| compound | symmetry | case | theory | remark | result |
|---|---|---|---|---|---|
| orthorhombic PbCdKCs | #40 | arsenic incorporated on the lead sublattice (As_Pb), 1 in 8 | HSE | - | calculated widest gap near the Fermi level 0.345 eV; calculated gap between filled and empty levels 0.000 eV |
| monoclinic SnNbTaO6 | #8 | - | HSE | - | volume 14.9 Å³/atom |
| tetragonal AuFrCl3 | #139 | tellurium incorporated on the chlorine sublattice (Te_Cl) (site 1 of 2), 1 in 24 | r²SCAN | doubtful | substitution energy 2.53 eV |
| tetragonal BaLi2As2 | #139 | - | GGA-PBEsol | - | bulk modulus 42 GPa |